First-principles data

Calculations on the reaction F* + MoCl5 → Cl* + MoFCl4 on amorphous SiO2 with 4.1 F per nm² (1.45 nm² cell, gas at 10 Pa) with transition-state theory on optB88-vdW//r2SCAN+rVV10 (remark: r2SCAN+rVV10 missed its lab check on sticking probabilities; one patch of a glass that a learned potential made; the slab has a lower form) yield an E_a(from adsorbed state, 250 °C) in the Arrhenius rate law of 1.20 eV, a log10(k/s⁻¹) from the adsorbed state at 250 °C of 0.4, a decadic logarithm of the reverse reaction rate constant, k in s⁻¹, at 250 °C of 7.9 and a base-10 logarithm of the reactive sticking coefficient, 250 °C of -9.8.